Calculated properties

Compound; Space group; Method; Result
Sc6Sb3AsSe2; C2/m; r²SCAN; "Re ε_r at 633 nm wavelength 6.3; ε″(633 nm) 10"
HfRh2Ag; P4/mmm; r²SCAN; total DOS at the Fermi energy calculated with SOC 0.84 per eV per atom
Cr9Ru4; R-3m; r²SCAN; "shortest Cr–Cr bond length 2.19 angstrom; nearest-neighbour bond length d(Cr–Ru) 2.66 angstrom"
Sr4BiTe2Br; I4/mmm; r²SCAN+rVV10 shifted to the HSE06 gap; "calculated absorption edge offset above E_g 0.06 eV; E_onset (direct absorption, α = 10/μm) 2.45 eV; α at 589 nm (direct transitions only) 4.5 per μm; ideal PCE at 0.5 μm absorber thickness (direct transitions only) 27.8 %"